Calculated properties

CdGeSi2O7 [C2]; SevenNet-0 (machine-learned potential) (remark: without LO-TO splitting); highest phonon wavenumber at q = 0 (without LO–TO splitting): 988 1/cm
La₂CrO₄ [I4/mmm]; PET-OMat-S (machine-learned potential) (remark: without LO-TO splitting); highest phonon wavenumber at q = 0 (without LO–TO splitting): 696 1/cm
rock-salt ZrC [Fm-3m]; DFT (PBE) (remark: without LO-TO splitting); highest phonon wavenumber at q = 0 (without LO–TO splitting): 418 1/cm; vs expt.: zone-centre TO phonon 13 THz (zone-centre optical mode, TO and LO not distinguished)
SnS [R3m]; DFT-LDA (remark: without LO-TO splitting); highest phonon wavenumber at q = 0 (without LO–TO splitting): 69 1/cm